Computed values

Task: estimate the r²SCAN result for tetragonal ScPt₇P₂ [I4/mmm, no. 139].
Answer: electron occupation of the 3d subshell per scandium atom 1.8, normalized first moment of the occupied Sc 3d projected density of states about EF -3.56 eV, electron occupation of the 5d subshell per platinum atom 8.9, normalized first moment of the occupied Pt 5d projected density of states about EF -4.05 eV, electron occupation of the 3p subshell per phosphorus atom 3.5 and normalized first moment of the occupied P 3p projected density of states about EF -6.61 eV

Task: estimate the r²SCAN result for Sc3Ni4 [R-3].
Answer: electron occupation of the 3d subshell per scandium atom 1.9, normalized first moment of the occupied Sc 3d projected density of states about EF -2.26 eV, electron occupation of the 3d subshell per nickel atom 8.9 and normalized first moment of the occupied Ni 3d projected density of states about EF -1.94 eV

Task: estimate the r²SCAN result for Na2Ba4Tc2O11 [Amm2].
Answer: electron occupation of the 5p subshell per barium atom 5.9, Ba 5p-band center vs. VBM (occupied states) -12.36 eV, electron occupation of the 4d subshell per technetium atom 4.3, Tc 4d-band center vs. VBM (occupied states) -5.78 eV, electron occupation of the 2p subshell per oxygen atom 5.0 and O 2p-band center vs. VBM (occupied states) -3.61 eV

Task: estimate the r²SCAN+rVV10 result for tetragonal Rb₂CuAuBr₂Cl₄ [I4/mmm, no. 139].
Answer: electron occupation of the 4p subshell per bromine atom 5.6, Br 4p-band center vs. VBM (occupied states) -2.38 eV, electron occupation of the 3p subshell per chlorine atom 5.5 and Cl 3p-band center vs. VBM (occupied states) -3.19 eV

Task: estimate the r²SCAN result for tetragonal YPd₅Ga [P4/mmm, no. 123].
Answer: electron occupation of the 4d subshell per yttrium atom 2.0, normalized first moment of the occupied Y 4d projected density of states about EF -2.64 eV, electron occupation of the 4d subshell per palladium atom 9.3, normalized first moment of the occupied Pd 4d projected density of states about EF -2.54 eV, electron occupation of the 4s subshell per gallium atom 1.1 and normalized first moment of the occupied Ga 4s projected density of states about EF -6.96 eV

Task: estimate the r²SCAN result for orthorhombic Zr₄Ga₃Al [Pmm2, no. 25].
Answer: electron occupation of the 4d subshell per zirconium atom 3.0, normalized first moment of the occupied Zr 4d projected density of states about EF -1.44 eV, electron occupation of the 4s subshell per gallium atom 1.1, normalized first moment of the occupied Ga 4s projected density of states about EF -6.57 eV, electron occupation of the 4p subshell per gallium atom 2.4 and normalized first moment of the occupied Ga 4p projected density of states about EF -2.28 eV

Task: estimate the r²SCAN result for tetragonal MgNiSn [P4/nmm, no. 129].
Answer: electron occupation of the 3d subshell per nickel atom 9.0, normalized first moment of the occupied Ni 3d projected density of states about EF -1.86 eV, electron occupation of the 5s subshell per tin atom 1.6, normalized first moment of the occupied Sn 5s projected density of states about EF -7.74 eV, electron occupation of the 5p subshell per tin atom 3.6 and normalized first moment of the occupied Sn 5p projected density of states about EF -2.94 eV

Q: What does r²SCAN give for tetragonal Ta₂NbIr [P4₂/mmc, no. 131]?
A: The electron occupation of the 5d subshell per tantalum atom is 4.0, the normalized first moment of the occupied Ta 5d projected density of states about EF is -2.59 eV, the electron occupation of the 4d subshell per niobium atom is 4.3, the normalized first moment of the occupied Nb 4d projected density of states about EF is -2.57 eV, the electron occupation of the 5d subshell per iridium atom is 7.8 and the normalized first moment of the occupied Ir 5d projected density of states about EF is -3.70 eV.